First-principles data

With DFT-r2SCAN, we obtain for a Ga atom (bonded to 4 O at 1.83 to 1.88 Å) (the higher in coupling of 2 such) in amorphous InGaZnO4 (cooled at 3 K/ps) (defect-free, quenched sample 7) (remark: such values missed their lab check; a learned potential made the glass) a quadrupole coupling C_Q of ⁷¹Ga of 18.4 MHz and a field-gradient asymmetry η of 0.42.

Calculations on the reaction Hf-O-H* + InMe3 → Hf-O-InMe2* + CH4 (next cycle's ligand exchange; following O-H* + HfCl4 → O-HfCl3* + HCl and then O-HfCl3* + H2O → O-HfCl2(OH)* + HCl and then O-HfCl2(OH)* + H2O → O-HfCl(OH)2* + HCl and then O-HfCl(OH)2* + H2O → O-Hf(OH)3* + HCl; the grafted Hf is bonded to one O and one OH of the surface) on hydroxylated (101) surface of α-cristobalite SiO₂, 4.9 OH nm⁻², all single silanols (1.63 nm² cell) with transition-state theory on ωB97M-V//r2SCAN+rVV10 (remark: r2SCAN+rVV10 missed its lab check on barriers) yield a log10 of the rate of crossing the barrier in s⁻¹ (from the gas at 1 Torr, per free site, 100 °C) of 0.3, a log10 of the rate of crossing the barrier in s⁻¹ (from the gas at 1 Torr, per free site, 200 °C) of 0.1, a log10 of the rate of crossing the barrier in s⁻¹ (from the gas at 1 Torr, per free site, 300 °C) of 0.0, a log10 of the rate of crossing the barrier in s⁻¹ (from the gas at 1 Torr, per free site, 400 °C) of -0.1, a log10 of the rate constant of crossing the barrier in s⁻¹ (from the adsorbed state, 100 °C) of 1.8 and a log10 of the rate constant of crossing the barrier in s⁻¹ (from the adsorbed state, 200 °C) of 4.0.